{"formula": "Bi3Pt2Te", "sg": "P-3, no. 147", "case": "substitutional Pd impurity at the Pt site (Pd_Pt) (next to 6 Bi), 1 in 12", "xc": "DFT (PBEsol)", "ΔE_sub [eV]": 0.1}
{"formula": "ordered AlAs0.375Sb0.625", "sg": "Pm, no. 6", "case": "substitutional P impurity at the Sb site (P_Sb) (site 2 of 4), 1 in 20", "xc": "DFT-LDA", "remark": "doubtful: it includes the strain energy of another functional's geometry", "ΔE_sub [eV]": -0.6}